{"compound": "interstitial O near the interface of SiO2 on 4H-SiC(11-20)", "system": "7.4 Å into the 4H-SiC from interface 2, bonded to 1 C + 1 Si at charge 0, bonded to 4 Si at charge -2", "method": "HSE06", "remark": "one site in one model", "net spin moment, q = -1 [Bohr magnetons]": 1, "shortest interatomic distance from the O atom to a bonded neighbour, C, charge state -1 [Å]": 1.399, "atomic charge of O in the intrinsic atomic orbital basis, charge state -1 [e]": -0.67, "peak single-atom spin from Hirshfeld population analysis, on Si, in the -1 charge state [Bohr magnetons]": 0.15}